First-principles data

F on O's site in amorphous InGaZnO4 was studied in HISS (remark: a learned potential made the glass; not checked against measurements; some of the neutral vacancies are shallow in r2SCAN, and may ionise in a larger cell), where its standard deviation over sites of the Fermi level, counted upwards from the conduction band minimum, at which the ion takes two electrons and parts into a neutral O vacancy and a distant ion (charge +1) equals 0.25 eV.
Within r2SCAN, the F_O defect in a-In-Ga-Zn-O with a cation ratio of In:Ga:Zn = 1:2:1 (remark: a learned potential made the glass; not checked against measurements; the sites that gave a value needn't be typical) is found to have a standard deviation over sites of the Fermi level, counted upwards from the conduction band minimum, at which the ion takes two electrons and parts into a neutral O vacancy and a distant ion (charge +1) of 0.22 eV.